MS2 predicts that an ultrathin sheet of Al4OSSeTe (remark: doubtful: it includes the strain energy of another functional's geometry) has an energy of mixing from Al4TeSeS2 and Al4TeSeO2 as such sheets of 27.41 meV/atom. GGA-PBE predicts that neutral antisite nitrogen on the gallium sublattice in AlGaNP [P3m1] (36-atom supercell, referenced to the pure elements) has a formation energy of 4.95 eV. GGA-PBE gives Ge2MnNi2(001) surface [Cmcm] (9.9 Å slab) a work function of 4.70 eV. GGA-PBEsol gives a neutral zinc self-interstitial in zinc oxide [P4_2/mnm] (+3% biaxial strain in the (001) plane, 32-atom supercell) a largest shift of a host atom of 1.437 Å. GFN1-xTB (tight binding) gives CGeSi2 [P-4m2] a bulk modulus of 125 GPa. GGA-PBE gives N substituting for C (site 1 of 6) in SnSi5C6 [P3m1] (1 in 18) a theoretical widest gap near the Fermi level of 0.396 eV and a theoretical gap between filled and empty levels of 0.000 eV. r2SCAN meta-GGA predicts that ordered Sn0.25Si0.5Ge0.25 [P3m1] has a formation energy of 0.13 eV/atom. HSE06 hybrid DFT gives Ge2Si3Sn(11-20) surface [P3m1] (hydrogen-terminated film, 8.1 Å thick) a theoretical band gap of 1.83 eV. r2SCAN meta-GGA predicts that Ag substituting for Mg in Cs2Mg2Br3I3 [P-6m2] (1 in 6) (remark: doubtful: it includes the strain energy of another functional's geometry) has a substitution energy of 3.94 eV. GGA-PBEsol gives ordered Sc0.8Al0.2N(010) surface [Immm] (8.9 Å slab) an electron affinity of 3.44 eV. MACE-MPA-0 (machine-learned potential) gives CoFe2Ni2 [Cm] a formation energy of 0.00 eV/atom. DFT-LDA gives HfN8Si5 [I-4] a theoretical widest gap near the Fermi level of 3.345 eV and a theoretical gap between filled and empty levels of 3.345 eV. revTPSS predicts that an ultrathin sheet of BiS4Sc3Se2 (remark: doubtful: it includes the strain energy of another functional's geometry) has a formation energy of -1.49 eV/atom. GGA-PBE gives FHfN [P-1] (remark: without LO-TO splitting) a highest zone-center phonon of 849 cm-1. GGA-PBE predicts that 4H-silicon carbide(10-10) surface (hydrogen-terminated film, 5.3 Å thick) has an ionization potential of 5.11 eV. AM05 predicts that neutral lithium at an interstitial site in AlGa2InO6 [R3] (supercell size: 40 atoms) has a theoretical widest gap near the Fermi level of 2.420 eV and a theoretical gap between filled and empty levels of 0.000 eV. GGA-PBEsol predicts that Al2CHf6N(110) surface [C2/m] (12.7 Å slab) has a density of states within about 0.2 eV of the Fermi level of 0.762 states/eV per atom. vdW-DF-C09 gives Ga2Hf(001) surface [I4_1/amd] (6.3 Å slab) (remark: doubtful: it includes the strain energy of another functional's geometry) a surface energy of 1.66 J/m2. GGA-PBEsol predicts that F4LiV(110) surface [I4_1/a] (5.1 Å slab) has a surface energy of 0.28 J/m2. GGA-PBEsol gives the (110) surface of CaHfIrZn [F-43m] (4.7 Å film) a density of states within about 0.2 eV of the Fermi level of 1.125 states/eV per atom. HSE06@PBE gives NbO5Ta [P2_1/m] a theoretical band gap of 4.13 eV. WC predicts that O4PV(100) surface [I-4] (10.5 Å slab) has a largest spin moment on one atom of 1.917 μB. GGA-PBEsol gives As3Ga2In(010) surface [Imm2] (6.2 Å slab) a theoretical smallest direct gap of 0.901 eV. DFT-LDA gives an ultrathin sheet of Janus SSeSn (4L) (remark: doubtful) an ionization potential of 5.79 eV.